| Formula | Space group | System | Method | Result |
|---|---|---|---|---|
| Bi4SnGe3O14 | R-3m | - | SevenNet-l3i5+D3(BJ) (machine-learned potential) | ΔE_f -1.55 eV atom⁻¹ |
| CdHgTe2(11-20) surface | P3m1 | 6.9 Å slab | PBEsol | calculated direct gap E_g,dir 1.432 eV |